Computed values

RuCoNi (space group No. 156)
functional: DFT (PBEsol)
remark: doubtful
net spin moment: 0.5 μB per atom

L12 MnPt₃ (space group No. 221), at a pressure of 6 GPa
functional: r2SCAN meta-GGA
net spin moment: 1.1 μB per atom
measured: MnPt3 (Cu3Au type, Pm-3m) at ambient pressure: saturation moment per atom = 1.03 μB (77 K)

Mn₂GeO₂, ultrathin sheet
functional: AM05
net spin moment: 1.1 μB per atom

Mn₂RuCoGe₂ (space group No. 187)
functional: optB88-vdW
net spin moment: 0.9 μB per atom

ReTe2 (space group P-3m1)
functional: revPBE
net spin moment: 0.4 μB per atom

CoFe (space group No. 221), uniaxial [111] strain of +3%
functional: RPBE
net spin moment: 2.3 μB per atom
measured: unstrained CoFe (CuZn type, Pm-3m): saturation moment per atom = 2.35 μB (0 K, ordered state)

VFeNiSi (space group No. 119), at a pressure of 16 GPa
functional: DFT (PBE)
net spin moment: 0.0 μB per atom

ordered MnSe₀.₅Te₀.₅ (space group No. 166), under +2.4% shear between [11-20] and [1-100]
functional: DFT (PBEsol)
net spin moment: 0.0 μB per atom

BaSrRu₂O₆ (space group No. 225), biaxial ε_∥ = -0.5%, (111) plane
functional: DFT-LDA
net spin moment: 0.2 μB per atom

orthorhombic LiMnO₂, biaxial ε_∥ = +1%, (010) plane
functional: DFT (PBEsol)
net spin moment: 0.0 μB per atom

La₃FeAl₂O₉ (space group No. 123), -3.6% biaxial (001) strain at constant perpendicular cell length
functional: DFT (PBEsol)
net spin moment: 0.2 μB per atom

CeAuSn (space group P63mc), +2% uniaxial strain along [0001], other dimensions held
functional: DFT (PBEsol)
net spin moment: 0.3 μB per atom

SrMnO₃ (space group No. 194), AFM stacking of FM (0001) layers
functional: PBE+U
net spin moment: 0.0 μB per atom

cubic perovskite BaPaO₃
functional: DFT (PBEsol)
net spin moment: 0.2 μB per atom

Y₃MnCo₂ (space group No. 141)
functional: DFT (PBE)
net spin moment: 0.0 μB per atom

La₂RuAlO₆ (space group No. 148), uniaxial [0001] strain of -1.5%
functional: DFT (PBEsol)
net spin moment: 0.1 μB per atom

σ-Ni₂P₂O₇, biaxial ε_∥ = +2%, (001) plane
functional: DFT (PBEsol)
remark: not the ground state
net spin moment: 0.4 μB per atom

Mn₂Fe₃Ni₇ (space group No. 69), biaxial ε_∥ = +1%, (001) plane
functional: DFT-LDA
net spin moment: 1.4 μB per atom

CoAgCu₄ (space group No. 6)
functional: DFT (PBEsol)
net spin moment: 0.2 μB per atom

NaLiV4O8 (space group F-43m)
functional: AM05
net spin moment: 0.4 μB per atom

Ge₂VSbSe₅ (space group No. 156)
functional: optB88-vdW
net spin moment: 0.2 μB per atom

RhCo₂ (space group No. 164)
functional: vdW-DF-cx
net spin moment: 1.3 μB per atom

LuVCd (space group No. 42)
functional: DFT (PBE)
net spin moment: 0.0 μB per atom

Na₃Ba₂VO₆ (space group No. 70)
functional: r2SCAN meta-GGA
net spin moment: 0.0 μB per atom

FePtNi₆ (space group No. 123)
functional: DFT (PBE)
net spin moment: 0.8 μB per atom

La₂FeSnS₆ (space group No. 225)
functional: LAK
net spin moment: 0.4 μB per atom

CuSnO₃ (space group No. 148)
functional: DFT (PBEsol)
net spin moment: 0.2 μB per atom

Ru₂AlO₄ (space group No. 227)
functional: DFT (PBE)
net spin moment: 0.1 μB per atom

alpha-Co, initial structure: hcp
functional: DFT (PBE)
net spin moment: 1.6 μB per atom
measured: saturation moment per atom = 1.7 μB (hcp)

FeNiB₂ (space group No. 38)
functional: DFT (PBEsol)
net spin moment: 0.2 μB per atom

Sr2LaIrO6 (space group R-3)
functional: DFT (PBE)
net spin moment: 0.2 μB per atom

YNi₆Sn₄Ge₂ (space group No. 191)
functional: DFT (PBE)
net spin moment: 0.0 μB per atom